MoSn3S8 (R-3m, no. 166), -3.6% biaxial strain in the (11-20) plane, other dimensions held / r2SCAN+rVV10 / largest atomic spin magnetic moment 1.577 Bohr magnetons
LiCoInF6 (P321) / PBE+U / largest atomic spin magnetic moment 2.810 Bohr magnetons